{"compound": "Mg5Cd3Hf4O16 (magnesium cadmium hafnium oxide)", "space_group": "C2", "system": "gap: HSE06, wavelength: 589, thickness: 500", "method": "r²SCAN+rVV10 with independent particles and HSE06's gap, at long wavelengths", "zero-frequency IPA refractive index n(0)": 1.89, "independent-particle birefringence Δn in the long-wavelength limit": 0.008}